Q: What does GGA-PBEsol give for Zn$_2$MgSe$_3$ (space group No. 156)?
A: The orientationally averaged refractive index in the long-wavelength limit is 2.541.

Q: What does GGA-PBEsol give for AlPt$_6$Ge (space group No. 121)?
A: The elastic constant C$_{33}$ is 322.5 GPa, the elastic constant C$_{44}$ is 46.51 GPa, the ν$_{VRH}$ is 0.398, the polycrystalline longitudinal sound velocity is 4.199 km/s, the v$_t$ (polycrystal) is 1.730 km/s and the Debye characteristic temperature from elastic data is 237.5 K.